Task: estimate the DFT-r2SCAN result for Ni<sub>3</sub>CuZn<sub>2</sub> [P4/mmm, no. 123].
Answer: unscreened plasma energy of free electrons 5.01 eV, least unscreened plasma energy over polarisations 4.62 eV, lowest plasmon 14.03 eV, plasmonic quality −ε1/ε2 at 633 nm 0.57, sunlight absorbed by an opaque piece 36 % and daylight through a 10 nm film 32 %